Relaxed structures from a DFT study of interstitial Ta at the perfect screw dislocation in Si (Fd-3m)

They can include metastable forms and reference structures, such as a clean host or a free molecule. Learned potentials proposed many of the starting structures, and made any amorphous part.

The defect in the dipole's cell (Si576Ta, charge -1), relaxed in r2SCAN:
577
Lattice="20.3435 -18.8596 1.9249 19.8426 18.8596 -1.9245 0 0 15.3992" pbc="T T T"
Si 28.881 9.843 -0.907
Si 13.285 8.961 -0.712
Si 26.641 9.111 -0.703
Si 13.279 6.608 -0.639
Si 15.506 9.766 -0.579
Si 15.511 12.119 -0.565
Si 24.41 13.018 -0.572
Si 17.757 5.883 -0.47
Si 24.422 5.941 -0.509
Si 19.976 6.686 -0.451
Si 19.969 9.042 -0.497
Si 22.192 9.848 -0.53
Si 22.188 12.207 -0.483
Si 17.726 12.931 -0.458
Si 24.415 3.584 -0.361
Si 22.212 2.772 -0.28
Si 17.784 3.528 -0.325
Si 17.709 15.286 -0.329
Si 19.919 16.104 -0.298
Si 13.568 -0.452 0.045
Si 15.731 0.366 -0.035
Si 39.09 0.39 0.004
Si 19.859 18.454 -0.041
Si 5.61 0.441 0.087
Si 28.755 0.554 0.261
Si 24.631 -3.509 0.383
Si 13.504 -2.812 0.361
Si 5.486 2.785 0.358
Si 34.517 3.469 0.406
Si 26.85 -2.704 0.518
Si 11.32 -3.702 0.65
Si 32.297 2.654 0.592
Si 7.717 3.508 0.606
Si 11.307 -6.021 0.73
Si 7.708 5.881 0.699
Si 29.146 -6.685 0.821
Si 30.016 6.661 0.903
Si 9.923 6.648 1.042
Si 9.923 9.008 0.959
Si 30.019 9.023 0.955
Si 9.05 -6.666 1.072
Si 31.385 -5.976 1.145
Si 31.4 -3.634 1.205
Si 27.755 6.015 1.19
Si 12.164 9.737 1.177
Si 12.202 2.68 1.348
Si 27.752 3.693 1.265
Si 14.406 5.848 1.339
Si 25.53 9.886 1.257
Si 25.537 12.24 1.313
Si 6.767 -2.666 1.387
Si 16.628 6.65 1.432
Si 23.311 6.718 1.423
Si 16.623 9.007 1.376
Si 23.311 9.076 1.384
Si 18.845 9.807 1.428
Si 14.395 12.87 1.351
Si 4.545 -3.481 1.501
Si 33.604 -2.815 1.481
Si 25.565 2.798 1.548
Si 14.422 3.49 1.489
Si 21.093 5.911 1.487
Si 18.839 12.162 1.467
Si 21.057 12.97 1.465
Si 10.288 -0.549 1.606
Si 18.899 2.74 1.64
Si 21.107 3.555 1.627
Si 21.031 15.324 1.603
Si 33.576 -0.463 1.786
Si 25.497 0.435 1.845
Si 23.329 -0.38 1.915
Si 2.204 0.417 1.91
Si 12.407 0.355 1.882
Si 18.967 0.387 1.901
Si 35.772 0.353 1.912
Si 16.767 -0.433 1.952
Si 6.685 -0.339 2.035
Si 19.159 -16.119 2.182
Si 21.369 -15.305 2.203
Si 21.272 -3.541 2.203
Si 16.826 -2.787 2.185
Si 23.481 -2.723 2.245
Si 21.345 -12.951 2.336
Si 19.084 -6.704 2.338
Si 21.301 -5.896 2.344
Si 14.616 -3.594 2.293
Si 35.661 2.695 2.273
Si 4.361 3.574 2.285
Si 16.876 -12.225 2.384
Si 23.562 -12.15 2.407
Si 16.871 -9.867 2.432
Si 23.56 -9.794 2.437
Si 19.092 -9.061 2.384
Si 14.628 -5.949 2.426
Si 14.652 -13.028 2.486
Si 25.782 -6.637 2.5
Si 28.023 -3.513 2.544
Si 10.156 -2.772 2.518
Si 12.412 -9.099 2.642
Si 25.779 -8.99 2.569
Si 12.415 -6.749 2.642
Si 28.017 -5.877 2.679
Si 28.769 0.585 2.727
Si 8.811 2.869 2.655
Si 31.182 3.469 2.68
Si 31.152 5.835 2.761
Si 8.716 0.563 2.937
Si 28.904 9.806 2.944
Si 11.057 5.852 3.039
Si 32.518 -6.782 3.084
Si 7.935 -5.86 3.064
Si 30.267 -2.867 3.079
Si 28.915 2.882 3.099
Si 26.653 9.103 3.148
Si 7.949 -3.492 3.17
Si 11.059 3.486 3.181
Si 13.282 6.636 3.226
Si 26.648 6.759 3.155
Si 13.277 8.997 3.159
Si 24.438 5.937 3.339
Si 15.504 9.782 3.288
Si 22.187 9.844 3.322
Si 15.499 12.138 3.313
Si 24.406 13.008 3.279
Si 34.74 -3.65 3.372
Si 17.751 5.873 3.384
Si 19.971 6.68 3.402
Si 19.966 9.036 3.355
Si 22.185 12.201 3.367
Si 17.72 12.938 3.401
Si 36.934 -2.798 3.537
Si 3.397 -2.716 3.486
Si 15.558 2.699 3.474
Si 17.772 3.516 3.528
Si 24.455 3.579 3.472
Si 17.698 15.293 3.532
Si 22.24 2.773 3.564
Si 19.909 16.109 3.562
Si 26.77 -0.334 3.717
Si 30.438 -0.631 3.761
Si 3.248 -0.375 3.825
Si 20.083 -0.403 3.849
Si 36.892 -0.446 3.806
Si 32.548 0.349 3.776
Si 15.602 0.356 3.831
Si 22.265 0.42 3.816
Si 39.094 0.376 3.845
Si 19.846 18.458 3.838
Si 13.378 -0.461 3.933
Si 5.412 0.44 3.902
Si 22.496 -16.094 4.102
Si 18.032 -15.349 4.144
Si 17.947 -3.574 4.125
Si 20.157 -2.755 4.099
Si 24.636 -3.487 4.224
Si 13.489 -2.807 4.212
Si 5.472 2.798 4.212
Si 18.003 -12.993 4.288
Si 24.683 -12.933 4.335
Si 20.223 -12.183 4.272
Si 20.216 -9.826 4.311
Si 22.438 -9.019 4.348
Si 15.752 -6.734 4.339
Si 22.434 -6.66 4.293
Si 17.969 -5.929 4.258
Si 26.856 -2.667 4.331
Si 34.512 3.45 4.267
Si 15.753 -9.092 4.375
Si 24.657 -5.851 4.382
Si 13.537 -12.254 4.465
Si 26.906 -12.153 4.502
Si 13.537 -9.9 4.521
Si 26.904 -9.8 4.511
Si 11.259 -3.531 4.464
Si 32.3 2.634 4.543
Si 7.657 3.689 4.495
Si 11.266 -5.907 4.567
Si 7.669 6.008 4.566
Si 29.136 -6.696 4.671
Si 29.133 -9.05 4.751
Si 30.057 6.587 4.792
Si 9.927 9.035 4.812
Si 30.034 8.969 4.812
Si 9.056 -6.683 4.925
Si 9.92 6.675 4.889
Si 31.391 -6.039 4.977
Si 31.39 -3.725 5.015
Si 27.788 5.952 5.022
Si 27.798 3.616 5.085
Si 12.153 9.795 5.054
Si 25.532 9.871 5.106
Si 6.773 -2.689 5.208
Si 12.21 2.649 5.226
Si 14.406 5.834 5.189
Si 16.624 9.004 5.23
Si 23.312 9.068 5.231
Si 25.531 12.226 5.165
Si 14.378 12.923 5.232
Si 4.551 -3.496 5.345
Si 33.607 -2.921 5.279
Si 14.428 3.471 5.345
Si 21.097 5.907 5.334
Si 16.627 6.645 5.286
Si 23.315 6.711 5.267
Si 18.847 9.808 5.279
Si 18.844 12.164 5.317
Si 21.064 12.975 5.315
Si 25.596 2.795 5.391
Si 21.043 15.331 5.45
Si 8.694 0.535 5.456
Si 18.906 2.737 5.484
Si 21.118 3.551 5.468
Si 33.671 -0.611 5.576
Si 25.64 0.439 5.645
Si 6.575 -0.366 5.737
Si 23.427 -0.369 5.738
Si 18.969 0.384 5.732
Si 16.779 -0.437 5.758
Si 35.797 0.327 5.78
Si 2.206 0.418 5.811
Si 12.298 0.323 5.878
Si 19.169 -16.133 6.027
Si 21.377 -15.318 6.048
Si 16.823 -2.788 6.026
Si 14.614 -3.601 6.138
Si 21.288 -3.532 6.056
Si 23.504 -2.712 6.098
Si 30.237 -0.622 6.105
Si 35.681 2.672 6.115
Si 4.356 3.579 6.143
Si 21.347 -12.962 6.186
Si 16.87 -12.23 6.239
Si 19.091 -9.059 6.237
Si 19.089 -6.701 6.193
Si 21.308 -5.89 6.196
Si 23.566 -12.157 6.258
Si 16.871 -9.87 6.286
Si 23.559 -9.802 6.287
Si 25.776 -6.66 6.345
Si 14.629 -5.956 6.268
Si 14.651 -13.045 6.352
Si 25.785 -9.019 6.413
Si 12.406 -6.743 6.444
Si 27.983 -3.518 6.364
Si 8.822 2.759 6.361
Si 12.407 -9.101 6.466
Si 27.998 -5.876 6.523
Si 10.164 -2.885 6.509
Si 31.174 5.692 6.66
Si 30.208 -2.843 6.811
Si 10.267 -0.579 6.785
Si 28.891 9.813 6.765
Si 7.918 -5.863 6.907
Si 31.31 3.249 6.86
Si 11.041 5.852 6.878
Si 32.493 -6.704 6.981
Si 7.917 -3.497 7.039
Si 28.939 2.88 6.968
Si 11.028 3.483 7.002
Si 26.66 6.716 6.989
Si 13.28 8.978 6.993
Si 26.658 9.068 6.988
Si 13.276 6.62 7.065
Si 15.5 9.783 7.136
Si 24.413 13.014 7.131
Si 32.174 0.248 7.159
Si 17.761 5.878 7.234
Si 24.441 5.927 7.181
Si 19.98 6.684 7.25
Si 19.973 9.04 7.204
Si 22.195 9.846 7.17
Si 15.5 12.143 7.159
Si 22.191 12.204 7.217
Si 17.722 12.936 7.247
Si 34.703 -3.582 7.259
Si 3.416 -2.713 7.329
Si 28.682 0.588 7.27
Si 15.579 2.704 7.328
Si 24.458 3.572 7.309
Si 36.92 -2.787 7.402
Si 22.244 2.766 7.407
Si 17.788 3.523 7.377
Si 17.705 15.29 7.377
Si 19.916 16.108 7.406
Si 22.296 0.412 7.641
Si 13.569 -0.455 7.747
Si 3.381 -0.37 7.684
Si 20.086 -0.403 7.688
Si 26.638 -0.384 7.67
Si 36.876 -0.441 7.69
Si 15.732 0.362 7.668
Si 39.063 0.386 7.709
Si 19.86 18.46 7.655
Si 5.604 0.447 7.784
Si 20.155 -2.755 7.946
Si 22.486 -16.088 7.967
Si 18.039 -15.36 7.983
Si 17.943 -3.569 7.972
Si 34.375 3.354 8.006
Si 17.999 -13.004 8.137
Si 20.218 -12.188 8.118
Si 22.434 -6.665 8.144
Si 17.961 -5.927 8.107
Si 24.646 -3.501 8.082
Si 13.502 -2.815 8.061
Si 5.487 2.792 8.06
Si 24.69 -12.924 8.195
Si 20.216 -9.832 8.159
Si 15.743 -9.096 8.226
Si 22.437 -9.022 8.197
Si 15.743 -6.737 8.19
Si 24.657 -5.86 8.23
Si 26.872 -2.697 8.212
Si 13.509 -12.26 8.319
Si 11.318 -3.706 8.348
Si 7.718 3.517 8.306
Si 26.906 -12.118 8.401
Si 13.519 -9.891 8.366
Si 26.912 -9.764 8.389
Si 11.305 -6.025 8.428
Si 7.712 5.893 8.398
Si 29.149 -6.635 8.52
Si 29.147 -9.007 8.605
Si 30.022 6.66 8.582
Si 30.012 9.018 8.64
Si 9.926 6.667 8.739
Si 9.927 9.034 8.653
Si 9.053 -6.688 8.755
Si 31.354 -5.809 8.838
Si 31.318 -3.397 8.905
Ta 32.328 1.93 8.935
Si 27.778 5.95 8.892
Si 12.158 9.799 8.861
Si 25.544 9.857 8.949
Si 12.203 2.679 9.046
Si 27.778 3.608 8.956
Si 14.409 5.845 9.032
Si 25.544 12.22 9.007
Si 14.368 12.98 9.043
Si 6.767 -2.663 9.083
Si 33.552 -2.661 9.123
Si 30.099 0.738 9.054
Si 16.63 6.65 9.131
Si 23.322 6.707 9.113
Si 16.624 9.008 9.074
Si 23.318 9.065 9.078
Si 18.847 9.807 9.126
Si 4.548 -3.483 9.202
Si 25.573 2.798 9.246
Si 14.424 3.487 9.185
Si 21.102 5.904 9.182
Si 18.841 12.162 9.165
Si 21.059 12.97 9.163
Si 10.288 -0.551 9.305
Si 18.912 2.734 9.334
Si 21.123 3.547 9.314
Si 21.035 15.324 9.3
Si 33.591 -0.294 9.468
Si 23.379 -0.378 9.616
Si 2.204 0.421 9.607
Si 12.405 0.354 9.581
Si 18.982 0.383 9.6
Si 25.558 0.447 9.551
Si 16.777 -0.435 9.651
Si 6.684 -0.337 9.728
Si 35.811 0.366 9.681
Si 19.147 -16.121 9.889
Si 21.361 -15.305 9.909
Si 21.28 -3.541 9.904
Si 16.829 -2.789 9.883
Si 23.494 -2.724 9.947
Si 35.605 2.708 9.924
Si 21.345 -12.95 10.035
Si 19.082 -6.71 10.038
Si 21.302 -5.897 10.044
Si 14.617 -3.595 9.991
Si 4.36 3.579 9.986
Si 16.845 -12.256 10.084
Si 23.564 -12.144 10.107
Si 16.859 -9.889 10.13
Si 23.566 -9.785 10.137
Si 19.082 -9.071 10.083
Si 14.627 -5.951 10.124
Si 14.628 -13.12 10.171
Si 25.795 -6.613 10.204
Si 10.156 -2.774 10.216
Si 12.406 -9.104 10.335
Si 25.786 -8.971 10.27
Si 12.413 -6.754 10.339
Si 28.049 -3.455 10.271
Si 28.032 -5.832 10.388
Si 8.814 2.871 10.352
Si 30.996 3.64 10.391
Si 31.108 5.95 10.504
Si 8.716 0.565 10.631
Si 28.89 9.827 10.622
Si 7.935 -5.866 10.746
Si 11.059 5.856 10.731
Si 32.501 -6.698 10.758
Si 13.277 9.006 10.83
Si 26.658 9.073 10.849
Si 7.948 -3.497 10.86
Si 30.248 -2.674 10.908
Si 11.061 3.489 10.876
Si 13.283 6.643 10.909
Si 26.657 6.715 10.858
Si 28.834 0.634 11.042
Si 28.827 2.96 10.957
Si 24.435 5.932 11.038
Si 19.971 9.034 11.05
Si 15.498 9.806 10.97
Si 22.192 9.839 11.015
Si 15.489 12.172 10.983
Si 24.41 13.003 10.969
Si 34.687 -3.501 11.06
Si 17.755 5.868 11.078
Si 19.975 6.677 11.095
Si 22.189 12.196 11.062
Si 17.72 12.944 11.092
Si 36.928 -2.771 11.235
Si 3.4 -2.715 11.183
Si 15.562 2.697 11.168
Si 17.778 3.512 11.22
Si 24.446 3.577 11.166
Si 17.699 15.297 11.22
Si 22.237 2.768 11.262
Si 19.913 16.112 11.255
Si 3.251 -0.374 11.52
Si 20.102 -0.404 11.548
Si 36.962 -0.428 11.528
Si 26.739 -0.341 11.482
Si 15.603 0.354 11.525
Si 22.293 0.416 11.516
Si 32.484 0.43 11.54
Si 19.879 18.462 11.542
Si 13.379 -0.462 11.629
Si 5.414 0.439 11.598
Si 39.142 0.394 11.558
Si 22.493 -16.089 11.804
Si 17.996 -15.336 11.838
Si 17.948 -3.573 11.823
Si 20.158 -2.756 11.797
Si 24.634 -3.487 11.939
Si 13.489 -2.807 11.909
Si 5.474 2.797 11.909
Si 18.001 -12.985 11.983
Si 24.687 -12.927 12.034
Si 20.222 -12.181 11.969
Si 20.216 -9.824 12.009
Si 22.439 -9.017 12.047
Si 15.751 -6.733 12.035
Si 22.435 -6.659 11.994
Si 17.968 -5.929 11.956
Si 34.504 3.488 11.95
Si 13.525 -12.262 12.143
Si 15.749 -9.091 12.069
Si 24.658 -5.849 12.087
Si 26.855 -2.671 12.066
Si 30.448 -0.545 12.116
Si 32.25 2.767 12.131
Si 26.91 -12.143 12.201
Si 13.534 -9.905 12.211
Si 26.912 -9.787 12.21
Si 11.258 -3.531 12.162
Si 7.658 3.687 12.192
Si 11.264 -5.907 12.263
Si 7.669 6.006 12.262
Si 29.141 -9.031 12.45
Si 29.152 -6.671 12.372
Si 29.985 6.718 12.475
Si 9.93 9.028 12.505
Si 30.002 9.061 12.519
Si 9.048 -6.67 12.614
Si 9.922 6.67 12.584
Si 31.404 -5.996 12.684
Si 31.415 -3.671 12.745
Si 12.165 9.766 12.736
Si 27.76 5.961 12.785
Si 25.529 9.875 12.796
Si 6.776 -2.695 12.904
Si 12.212 2.65 12.921
Si 27.701 3.607 12.917
Si 14.406 5.836 12.877
Si 16.623 9.006 12.908
Si 23.31 9.069 12.93
Si 25.529 12.229 12.859
Si 14.384 12.93 12.913
Si 4.554 -3.5 13.039
Si 33.597 -2.757 13.02
Si 14.43 3.473 13.036
Si 21.093 5.908 13.032
Si 16.628 6.646 12.973
Si 23.311 6.712 12.965
Si 18.847 9.807 12.971
Si 18.844 12.164 13.008
Si 21.065 12.972 13.008
Si 25.518 2.797 13.126
Si 21.044 15.329 13.143
Si 8.694 0.533 13.151
Si 18.902 2.738 13.181
Si 21.113 3.553 13.165
Si 6.576 -0.37 13.433
Si 33.682 -0.393 13.367
Si 18.968 0.385 13.423
Si 25.631 0.446 13.392
Si 16.779 -0.435 13.452
Si 23.423 -0.372 13.467
Si 2.229 0.42 13.514
Si 35.859 0.377 13.473
Si 12.299 0.323 13.574
Si 19.151 -16.118 13.721
Si 21.366 -15.31 13.747
Si 16.822 -2.786 13.723
Si 14.614 -3.597 13.836
Si 21.279 -3.533 13.758
Si 23.491 -2.716 13.805
Si 35.666 2.712 13.811
Si 4.356 3.575 13.839
Si 21.351 -12.955 13.882
Si 16.875 -12.215 13.934
Si 19.092 -9.055 13.935
Si 19.087 -6.699 13.891
Si 21.306 -5.89 13.896
Si 14.651 -13.016 14.036
Si 23.571 -12.154 13.957
Si 16.87 -9.859 13.981
Si 23.563 -9.798 13.985
Si 25.785 -6.654 14.048
Si 14.629 -5.952 13.964
Si 25.79 -9.016 14.113
Si 12.408 -6.736 14.141
Si 28.016 -3.509 14.101
Si 8.822 2.756 14.059
Si 12.403 -9.093 14.159
Si 28.013 -5.874 14.231
Si 10.165 -2.885 14.209
Si 31.103 3.483 14.212
Si 31.122 5.855 14.303
Si 10.267 -0.578 14.482
Si 30.439 -0.614 14.531
Si 7.918 -5.862 14.608
Si 30.275 -2.928 14.631
Si 11.04 5.846 14.576
Si 32.517 -6.746 14.654
Si 7.917 -3.497 14.74
Si 11.029 3.479 14.7
Si 26.627 6.771 14.703
Si 28.881 2.779 14.777
Si 34.718 -3.569 14.942
Si 3.418 -2.714 15.023
Si 15.575 2.709 15.027
Si 36.934 -2.782 15.091
Si 32.464 0.347 15.3
Si 22.264 0.417 15.343
Si 3.389 -0.373 15.388
Si 20.064 -0.403 15.387
Si 26.646 -0.378 15.4
Si 36.91 -0.434 15.375
Si 20.146 -2.755 15.646
Si 22.487 -16.087 15.659
Si 18.036 -15.336 15.688
Si 17.936 -3.568 15.671
Si 18.009 -12.983 15.831
Si 20.227 -12.18 15.816
Si 22.431 -6.666 15.843
Si 17.96 -5.925 15.806
Si 24.688 -12.93 15.893
Si 20.218 -9.825 15.857
Si 15.746 -9.088 15.924
Si 22.439 -9.022 15.895
Si 15.742 -6.73 15.888
Si 24.653 -5.867 15.93
Si 13.517 -12.238 16.007
Si 26.903 -12.132 16.099
Si 13.518 -9.873 16.063
Si 26.905 -9.783 16.088
Si 29.142 -9.045 16.303
